{"compound": "ZrNi on InAs(110)", "method": "r²SCAN with HSE06 band edges", "remark": "this method failed its lab check", "n-SBH [eV]": -0.41, "p-SBH [eV]": 0.66}
{"compound": "film of V(111) on InSe(0001) [P-6m2]", "method": "r²SCAN+rVV10 with HSE06 band edges", "remark": "this method failed a lab check: a barrier's change between two metals on one substrate", "n-SBH [eV]": 0.65, "p-SBH [eV]": 0.45}
{"compound": "film of Ta3AlC2(0001) on MnS(100)", "method": "r²SCAN+rVV10 with HSE06 band edges", "remark": "this method failed a lab check: a barrier's change between two metals on one substrate", "n-SBH [eV]": 0.81, "p-SBH [eV]": 2.01}
{"compound": "Hf3Si2/Si(111) contact, with Ge segregated at the interface", "method": "r²SCAN with HSE06 band edges", "remark": "this method failed its lab check", "n-SBH [eV]": 0.40, "p-SBH [eV]": 0.72}
{"compound": "film of ScGe(111) on GaSe(0001) [P63/mmc]", "method": "r²SCAN+rVV10 with HSE06 band edges", "remark": "this method failed a lab check: a barrier's change between two metals on one substrate", "n-SBH [eV]": 0.38, "p-SBH [eV]": 1.41}
{"compound": "film of LaS(100) on CuSbS2(001)", "method": "r²SCAN+rVV10 with HSE06 band edges", "remark": "this method failed a lab check: a barrier's change between two metals on one substrate", "n-SBH [eV]": 0.94, "p-SBH [eV]": 0.70}
{"compound": "P63/mcm Ti5Si3(10-11) on Ibam Ba2ZnBi2(011)", "method": "r²SCAN+rVV10 with HSE06 band edges", "remark": "this method failed a lab check: a barrier's change between two metals on one substrate", "n-SBH [eV]": 0.13, "p-SBH [eV]": -0.10}
{"compound": "Hf/4H-SiC(000-1) contact", "method": "r²SCAN with HSE06 band edges", "remark": "this method failed its lab check", "n-SBH [eV]": 0.50, "p-SBH [eV]": 2.64, "lab value": "Hf on SiC (6H): Schottky barrier for electrons = 0.97 eV (n-type, I-V)"}
{"compound": "TiS/Ge(111) contact", "method": "r²SCAN with HSE06 band edges", "remark": "this method failed its lab check", "n-SBH [eV]": 0.52, "p-SBH [eV]": 0.13}
{"compound": "Ir2Si/Si(110) contact, with B segregated at the interface", "method": "r²SCAN with HSE06 band edges", "remark": "this method failed its lab check", "n-SBH [eV]": 0.83, "p-SBH [eV]": 0.29}
{"compound": "interstitial F at the TiN(111)/4H-SiC(0001) interface", "system": "impurity sheet density 3.05×10¹⁴ cm⁻²", "method": "HSE06", "remark": "the cell has a built-in field; an idealized interface; the same calculation in r2SCAN failed its lab check on Si and Ge", "Schottky barrier height for electrons, φBn [eV]": 2.29, "Schottky barrier height for holes [eV]": 0.84}
{"compound": "ZrCu5/GaN(000-1) contact", "method": "r²SCAN with HSE06 band edges", "remark": "this method failed its lab check", "n-SBH [eV]": 0.45, "p-SBH [eV]": 2.71}
{"compound": "Sc3Si5/Si(110) contact, with Ag segregated at the interface", "method": "r²SCAN with HSE06 band edges", "remark": "this method failed its lab check", "n-SBH [eV]": 0.57, "p-SBH [eV]": 0.55}
{"compound": "TaNi2Ga/GaN(000-1) contact", "method": "r²SCAN with HSE06 band edges", "remark": "this method failed its lab check", "n-SBH [eV]": 0.77, "p-SBH [eV]": 2.38}
{"compound": "Fm-3m Ag(100) on Im-3 IrAs3(100)", "method": "r²SCAN+rVV10 with HSE06 band edges", "remark": "this method failed a lab check: a barrier's change between two metals on one substrate", "n-SBH [eV]": 1.00, "p-SBH [eV]": -0.27}
{"compound": "Y5Si3 on Si(111), with segregated Te", "method": "r²SCAN with HSE06 band edges", "remark": "this method failed its lab check", "n-SBH [eV]": 0.26, "p-SBH [eV]": 0.86}
{"compound": "film of YZn(100) on SrSnO3(010)", "method": "r²SCAN+rVV10 with HSE06 band edges", "remark": "this method failed a lab check: a barrier's change between two metals on one substrate", "n-SBH [eV]": -0.23, "p-SBH [eV]": 3.81}
{"compound": "film of ThNi2(0001) on ferroelectric orthorhombic HfO2(100)", "method": "r²SCAN+rVV10 with HSE06 band edges", "remark": "this method failed a lab check: a barrier's change between two metals on one substrate", "n-SBH [eV]": 1.12, "p-SBH [eV]": 4.92}
{"compound": "Rh2Si on Si(001), with segregated As", "method": "r²SCAN with HSE06 band edges", "remark": "this method failed its lab check", "n-SBH [eV]": 0.43, "p-SBH [eV]": 0.69}
{"compound": "film of Hf2S(0001) on Sr3SiO(010)", "method": "r²SCAN+rVV10 with HSE06 band edges", "remark": "this method failed a lab check: a barrier's change between two metals on one substrate", "n-SBH [eV]": 0.80, "p-SBH [eV]": -0.12}
{"compound": "Hf2Ga on c-BN(110)", "method": "r²SCAN with HSE06 band edges", "remark": "this method failed its lab check", "n-SBH [eV]": 3.26, "p-SBH [eV]": 2.52}
{"compound": "PtTe2/1L-GeS", "method": "r²SCAN+rVV10 with HSE06 band edges", "remark": "this method failed a lab check: a barrier's change between two contacts, against spectra", "n-SBH [eV]": 1.158, "p-SBH [eV]": 1.241}
{"compound": "amorphous B0.7In0.3O1.5 on GaN", "method": "r²SCAN with hybrid band edges", "remark": "a learned potential made the glass; this method failed a lab check: barrier for electrons", "conduction band offset (B0.7In0.3O1.5 relative to GaN) [eV]": 1.15}
{"compound": "In(001)/1L-MoSi2N4", "method": "r²SCAN+rVV10 with HSE06 band edges", "remark": "this method failed a lab check: a barrier's change between two contacts, against spectra", "n-SBH [eV]": 0.268, "p-SBH [eV]": 2.109}
{"compound": "film of Ta(100) on BaCu2O2(112)", "method": "r²SCAN+rVV10 with HSE06 band edges", "remark": "this method failed a lab check: a barrier's change between two metals on one substrate", "n-SBH [eV]": 0.67, "p-SBH [eV]": 1.92}
{"compound": "Sn(100) on LaInO3(001)", "method": "r²SCAN+rVV10 with HSE06 band edges", "n-SBH [eV]": 1.48}
{"compound": "Ca2N on ZnO(10-10)", "method": "r²SCAN with HSE06 band edges", "remark": "this method failed its lab check", "n-SBH [eV]": -0.16, "p-SBH [eV]": 2.66}
{"compound": "film of WC(10-10) on MgF2(100)", "method": "r²SCAN+rVV10 with HSE06 band edges", "remark": "this method failed a lab check: a barrier's change between two metals on one substrate", "n-SBH [eV]": 3.42, "p-SBH [eV]": 6.21}
{"compound": "AuIn2 on 4H-SiC(000-1)", "method": "r²SCAN with HSE06 band edges", "remark": "this method failed its lab check", "n-SBH [eV]": 1.73, "p-SBH [eV]": 1.41}
{"compound": "GaN–Ba0.9Ti0.1O1.1 interface", "method": "r²SCAN with hybrid band edges", "remark": "a learned potential made the glass; this method failed a lab check: barrier for electrons", "conduction band offset (Ba0.9Ti0.1O1.1 relative to GaN) [eV]": 1.065}
{"compound": "TiSi2 on ZnO(0001)", "method": "r²SCAN with HSE06 band edges", "remark": "this method failed its lab check", "n-SBH [eV]": -0.72, "p-SBH [eV]": 3.22}
{"compound": "CoSi2(111)/1L-MoSi2N4", "method": "r²SCAN+rVV10 with HSE06 band edges", "remark": "this method failed a lab check: a barrier's change between two contacts, against spectra", "n-SBH [eV]": 1.269, "p-SBH [eV]": 1.108}